Computed values

LaCo5P3 in Cmcm
functional: DFT (r2SCAN)
volume magnetization μ0M: 0.32 T
P(EF): 32 %

Mn₅Cr₄O₁₂ in P-1
functional: r2SCAN+U
volume magnetization μ0M: 0.20 T

Fe₂Co₄Zn₂C in I4/mmm
functional: DFT (r2SCAN)
volume magnetization μ0M: 1.19 T
P(EF): 6 %

ScInCrF₆ in C2
functional: r2SCAN+U
volume magnetization μ0M: 0.29 T